Computed values

Task: estimate the r2SCAN+rVV10 with HSE06 band edges result for Hf on As's site in monoclinic As2Se3 [P21/c] (on the 4e site with 3 Se neighbours at a mean 2.42 Å) (remark: unreliable, as a larger cell changes the relaxation energy greatly; this method missed its lab check on levels).
Answer: Franck–Condon shift for hole capture at charge 0 0.45 eV and average phonon energy ⟨ħω⟩ for hole trapping at a defect of charge 0 12 meV

Task: estimate the HSE result for C at the Si position neighboring H in an interstitial position in beta-Si3N4 [P63/m] (total spin moment of 0 μB in the -1 charge state and 1 μB in the -2 charge state) (remark: it has rearranged away from the named sites; one charge is never the lowest (negative U); such values missed their lab check).
Answer: relaxation energy in charge state -1, from the equilibrium geometry of charge state -2 2.09 eV

Task: estimate the r²SCAN result for P at the O position in ZnGaInO4 [P2/m] (ordered cations, at the O site with nearest neighbours 3 In + 1 Zn (d_avg = 2.12 Å), spin moment 1 μB in the +6 charge state and 0 μB in the +5 charge state) (remark: it has rearranged away from the named sites; one charge is never the lowest (negative U); an unsure charge correction; one charge would lose its carrier to a band; from an extrapolated curve; such values missed their lab check).
Answer: relaxation energy in charge state +6, from the equilibrium geometry of charge state +5 0.84 eV and SHR in charge state +6, from the geometry of charge state +5 36

Task: estimate the DD-r2SCAN result for Au in an interstitial position in quartz (SiO2) [P3221] (spin magnetic moments of 1 and 0 μB in charge states 0 and -1, respectively, metastable in charge state 0) (remark: one charge is never the lowest (negative U); such values missed their lab check).
Answer: relaxation energy in charge state 0, from the equilibrium geometry of charge state -1 1.03 eV, SHR in charge state 0, from the geometry of charge state -1 31, effective vibrational energy ħΩ of the charge 0 state along the 0/-1 configuration coordinate 25 meV, relaxation energy in charge state -1, from the equilibrium geometry of charge state 0 1.10 eV, SHR in charge state -1, from the geometry of charge state 0 33 and effective vibrational energy ħΩ of the charge -1 state along the 0/-1 configuration coordinate 26 meV